DFT results

formula, system, theory, remark, result
"MFM capacitor at V = 0 (film: Pca21 HfO₂ (001), both electrodes: W (110))", "8 cation planes thick, bcc W strained to fit the film, abrupt single-domain model, polarization counted from cubic fluorite, with 1/2 O added for each outermost cation at its top interface, polarized toward the top interface, at the interface that the polarization points toward", r2SCAN+rVV10, not checked against measurements, "interfacial O–W contact density (O in the film, W in the electrode) 17.8 per nm²; minimum d(O–W) across the interface (film O, electrode W) 2.06 Å; mean contact distance between the film's oxygen and the electrode's tungsten atoms 2.15 Å; interfacial Hf–W contact density (Hf in the film, W in the electrode) 29.3 per nm²; minimum d(Hf–W) across the interface (film Hf, electrode W) 2.88 Å; mean contact distance between the film's hafnium and the electrode's tungsten atoms 3.34 Å"
a shorted capacitor of polar (Pca21) ZrO2 (001) between W(110) electrodes, "8 cation planes thick, bcc W strained to fit the film, abrupt single-domain model, polarization counted from cubic fluorite, with 1/2 H added for each outermost cation at its top interface, polarized toward the top interface, at the interface that the polarization points away from", r2SCAN+rVV10, not checked against measurements, "interfacial O–W contact density (O in the film, W in the electrode) 17.5 per nm²; minimum d(O–W) across the interface (film O, electrode W) 2.04 Å; mean contact distance between the film's oxygen and the electrode's tungsten atoms 2.15 Å; interfacial Zr–W contact density (Zr in the film, W in the electrode) 28.8 per nm²; minimum d(Zr–W) across the interface (film Zr, electrode W) 2.98 Å; mean contact distance between the film's zirconium and the electrode's tungsten atoms 3.45 Å"